First-principles data

Hg₆SSe₃Te₂ (P3m1) by Stillinger-Weber (force field) (remark: without LO-TO splitting) => maximum zone-center phonon frequency (no LO-TO splitting) 326 cm^-1
BiAlO₄ (P3₂21), on the lattice of AlSbO4 by mBJ => theoretical direct band gap 2.729 eV